DFT results

monoclinic RbIn5S8 (rubidium indium sulfide) [C2/m, #12], phosphorus atom occupying a sulfur lattice site (P_S) (site 4 of 4), 1 in every 16 substituted by DD-r²SCANH (remark: doubtful) => calculated widest gap in the density of states around E_F 1.388 eV
(110) tetragonal intermetallic CoAgCu4 surface [P4mm, #99], slab thickness = 7.3 Å by r²SCAN+rVV10 => E_vac − E_F 4.50 eV